formula, case, functional, remark, result
wurtzite AlN with La on 16.7% of the cation sites, "(0001) film at 0% biaxial strain, one quasi-random Al40La8N48 cell, single domain", DFT (LDA), not checked against measurements, elastic modulus C11 280 GPa; elastic modulus C12 137 GPa; elastic modulus C13 110 GPa; elastic modulus C33 299 GPa; elastic modulus C44 75 GPa
Sc-doped polar orthorhombic HfO₂ (Pca2₁) with Sc on 6.25% of cation sites and charge-compensating vacancies on 1.56% of O sites, "stress-free, one quasi-random Hf30Sc2O63 cell, single domain, axis 1 the long one and 3 along the polarization as counted from fluorite", DFT (LDA), not checked against measurements, elastic modulus C11 415 GPa; elastic modulus C22 406 GPa; elastic modulus C33 402 GPa; elastic modulus C23 139 GPa; elastic modulus C13 134 GPa; elastic modulus C12 168 GPa
"wz-AlN with Sc on 50% of all cation sites, added plane by plane to adjacent (0001) layers", "stress-free, Al24Sc24N48 cell, single domain", hybrid DFT (HSE06), -, elastic modulus C11 285 GPa; elastic modulus C12 120 GPa; elastic modulus C13 131 GPa; elastic modulus C33 226 GPa; elastic modulus C44 72 GPa
"(Li, P)-codoped w-AlN with Li on 12.5% and P on 12.5% of cation sites", "stress-free, one quasi-random Al36Li6P6N48 cell, single domain", DFT (r2SCAN), not checked against measurements, elastic modulus C11 325 GPa; elastic modulus C12 110 GPa; elastic modulus C13 97 GPa; elastic modulus C33 270 GPa; elastic modulus C44 101 GPa
w-ZnO with 2.08% Hf and 2.08% compensating vacancies on the cation sublattice, "stress-free, one quasi-random Zn46HfO48 cell, single domain", r2SCAN+rVV10, not checked against measurements, elastic modulus C11 199 GPa; elastic modulus C12 127 GPa; elastic modulus C13 107 GPa; elastic modulus C33 186 GPa; elastic modulus C44 36 GPa
w-AlN:Y with Y at 8.33% of cation sites, "(0001) film at 0% biaxial strain, one quasi-random Al44Y4N48 cell, single domain", DFT (LDA), not checked against measurements, elastic modulus C11 349 GPa; elastic modulus C12 146 GPa; elastic modulus C13 121 GPa; elastic modulus C33 315 GPa; elastic modulus C44 104 GPa
Ca-doped polar orthorhombic ZrO₂ (Pca2₁) with Ca on 3.12% of cation sites and charge-compensating vacancies on 1.56% of O sites, "(001) film at -1% biaxial strain, one quasi-random Zr31CaO63 cell, single domain, axis 1 the long one and 3 along the polarization as counted from fluorite", DFT (LDA), not checked against measurements, elastic modulus C11 410 GPa; elastic modulus C22 384 GPa; elastic modulus C33 389 GPa; elastic modulus C23 141 GPa; elastic modulus C13 143 GPa; elastic modulus C12 187 GPa
"(Mg, Zr)-codoped w-Al₀.₇₅Sc₀.₂₅N with Mg on 2.08% and Zr on 2.08% of cation sites", "stress-free, one quasi-random Al34Sc12ZrMgN48 cell, single domain", DFT (LDA), not checked against measurements, elastic modulus C11 318 GPa; elastic modulus C12 154 GPa; elastic modulus C13 136 GPa; elastic modulus C33 222 GPa; elastic modulus C44 100 GPa